crystal, system, functional, atoms-in-molecules (AIM) charge on Nb [e], m_Hirshfeld(Nb) [μB], total spin moment of the cell [μB], d_min(Nb–S) [Å], d_min(Nb–Mo) [Å]
single Nb atom on freestanding 1H-MoS2 monolayer with two adjacent S vacancies in the top S layer, where it lands from below, r2SCAN+rVV10, 1.17, 2.59, 5, 2.43, 3.16